With r²SCAN+rVV10, we obtain for MeSH adsorbed on amorphous Al2O3 with 7.2 OH per nm² (associative (non-dissociative) adsorption at 0.90 nm⁻²) (remark: not checked against measurements; one small patch, and a learned potential made the glass; the surface is metastable, as it has a lower form) an adsorption energy, negative when adsorption is favourable of -0.80 eV.
With rev-vdW-DF2//r²SCAN+rVV10, we obtain for Ta(NtBu)(NEt2)3 adsorbed on bare Si(100), with buckled dimers (p(2×2)) (coverage 0.42 per nm², intact) (remark: the same calculation in r2SCAN+rVV10 missed its lab check; at best metastable, as a reacted form is lower in r2SCAN+rVV10) an adsorption energy, negative when adsorption is favourable of -3.02 eV.
With rev-vdW-DF2//r²SCAN+rVV10, we obtain for EtI adsorbed on hydroxylated monoclinic ZrO2(-111), with 4.5 bridging OH per nm² (associative (non-dissociative) adsorption at 0.75 nm⁻²) (remark: not checked against measurements) an adsorption energy, negative when adsorption is favourable of -0.63 eV.
Calculations on InMe3 adsorbed on hydroxylated monoclinic HfO2(001), with 7.6 bridging OH per nm² (associative (non-dissociative) adsorption at 0.95 nm⁻²) with rev-vdW-DF2//r²SCAN+rVV10 (remark: not checked against measurements) yield an adsorption energy, negative when adsorption is favourable of -0.90 eV.
Calculations on NO on the hydroxylated (111) surface of cubic bixbyite Y2O3, 3.1 bridging OH nm⁻² (associative (non-dissociative) adsorption at 0.52 nm⁻²) with rev-vdW-DF2//r²SCAN+rVV10 (remark: not checked against measurements) yield an adsorption energy, negative when adsorption is favourable of -0.52 eV.
With rev-vdW-DF2//r²SCAN+rVV10, we obtain for SiH2Cl2 adsorbed on the α-cristobalite SiO2 (101) surface with 2.4 OSiMe3 nm⁻² and 2.4 OH nm⁻² (associative (non-dissociative) adsorption at 0.61 nm⁻²) (remark: not checked against measurements; distant slab atoms move, so it may depend on the cell's size; one of several forms of this termination) an adsorption energy, negative when adsorption is favourable of -0.38 eV.
With optB88-vdW//rev-vdW-DF2, we obtain for Mo(N(CH3)2)4 adsorbed on Mo(110) precovered with 4.6 NH per nm² (slab area 1.75 × 10⁻¹⁴ cm² per cell) (remark: the same calculation in rev-vdW-DF2 missed its lab check on clean surfaces) a surface binding energy of the adsorbate, E_b (negative if bound) of -2.93 eV.
Calculations on PF3 adsorbed on Ru(0001) already carrying 7.5 O adatoms per square nanometre (slab area 1.59 × 10⁻¹⁴ cm² per cell) with optB88-vdW//rev-vdW-DF2 (remark: the same calculation in rev-vdW-DF2 missed its lab check on clean surfaces) yield a surface binding energy of the adsorbate, E_b (negative if bound) of -1.62 eV.
Calculations on atomic O adsorbed on GaN(0001), with H on three in four of the top Ga atoms (adsorbate surface density 0.95 × 10¹⁸ m⁻²) with HSE06-D3//r²SCAN+rVV10 (remark: not checked against measurements; the slab has an unscreened polarization field; at best metastable, as a reacted form is lower in r2SCAN+rVV10; a bond of the surface opens) yield an adsorption energy, negative when adsorption is favourable of -1.85 eV and an adsorption energy referenced to half a gas-phase O2 molecule of 0.86 eV.
With RPA@PBEsol//r²SCAN+rVV10, we obtain for H2S(ads) on TiN(111) with oxygen termination (1 ML, next nitrogen sites) and an H:O ratio of 1:3 in the terminating layer, H being bound to O (associative (non-dissociative) adsorption at 1.08 nm⁻²) (remark: not checked against measurements; an idealized termination) an adsorption energy, negative when adsorption is favourable of -0.38 eV.
With RPBE//rev-vdW-DF2, we obtain for SiCl2(CH3)2* on Cu(111) (remark: the same calculation in rev-vdW-DF2 missed its lab check) a surface binding energy of the adsorbate, E_b (negative if bound) of 0.30 eV and an E_f (vs. CH4(g), SiH4(g), HCl(g), H2(g)) of -0.71 eV.
Calculations on AlH3(NMe3) adsorbed on bare Ir(111) (associative (non-dissociative) adsorption at 0.98 nm⁻²) with vdW-DF2 (remark: the same calculation in r2SCAN+rVV10 missed its lab check; at best metastable, as a reacted form is lower in r2SCAN+rVV10) yield an adsorption energy, negative when adsorption is favourable of -0.29 eV.
Calculations on SiCl3CH3(ads) on PtSi(011) (b < a < c setting) with outermost Si layer with rev-vdW-DF2 (remark: this method missed its lab check) yield a surface binding energy of the adsorbate, E_b (negative if bound) of -0.41 eV and an E_f (vs. CH4(g), SiH4(g), HCl(g), H2(g)) of -2.79 eV.
Calculations on SiH(NMe2)3 adsorbed on bare AlN(10-10) (coverage 1.08 per nm², intact) with rev-vdW-DF2//r²SCAN+rVV10 (remark: not checked against measurements; at best metastable, as a reacted form is lower in r2SCAN+rVV10) yield an adsorption energy, negative when adsorption is favourable of -2.30 eV.
Calculations on H2O on the hydrogen-terminated diamond (111) surface (one H per top-layer C atom) (associative (non-dissociative) adsorption at 1.14 nm⁻²) with CCSD(T)-corrected RPA+rSE//r²SCAN+rVV10 (remark: not checked against measurements) yield an adsorption energy, negative when adsorption is favourable of -0.09 eV.
With r²SCAN+rVV10//rev-vdW-DF2, we obtain for CH3NCH2 on δ-Ni2Si(100), Ni-terminated, in the b < a < c axis setting (remark: the same calculation in rev-vdW-DF2 missed its lab check) a surface binding energy of the adsorbate, E_b (negative if bound) of -1.66 eV and a formation energy referenced to gas-phase CH4, NH3 and H2 of 1.83 eV.